Simulation summary

formula; symmetry; system; method; remark; result
MoSn₂S₄Se₂; C2/m; under biaxial strain of +2% in the (001) plane; OFR2; -; magnetic moment per atom 0.21 μB per atom
Au3Ni4In2; C2/m; -2% biaxial strain in the (001) plane; r²SCAN; -; "longest center-to-vertex distance in the In coordination polyhedron 2.978 Å; out-of-plane strain ε⊥ for the (001) orientation 2.478 %"
PuAl3; R-3m; +1.2% uniaxial strain along [11-20]; MACE-MPA-0 (machine-learned potential); not the ground state; "E(ε) − E(0) 0.869 meV per atom; axial stress under uniaxial loading (tensile positive) 1.173 GPa"
CH₄N₂O; P4/nmm; -; HSE06+D3(BJ); -; theoretical energy band gap 6.24 eV
SiGe; P4̄m2; under biaxial strain of +0.5% in the (100) plane; r²SCAN; -; "strong-absorption onset (α = 10 μm⁻¹) 2.191 eV; optical reflectivity at a wavelength of 589 nm 42.98 %; real part of the complex refractive index at 589 nm 4.792; extinction coefficient κ (λ = 589 nm) 0.271; real part of the complex refractive index at 193 nm 0.951; extinction coefficient κ (λ = 193 nm) 2.757"
RhSeBr; P3m1; -; BEEF-vdW; -; "single-crystal elastic constant C13 8.34 GPa; single-crystal elastic constant C33 16.84 GPa; single-crystal elastic constant C44 2.77 GPa; Poisson's ratio from the Hill-averaged bulk and shear moduli 0.287"
AlBN₂; P3m1; -; GGA-PBEsol; -; "vt (polycrystal) 6.529 km s⁻¹; Debye temperature ΘD from the average sound velocity 1071 K"
carbon dioxide-I; -; at a pressure of 2 GPa; DFT-LDA; doubtful; hole effective mass (harmonic mean over directions) 3.142 mₑ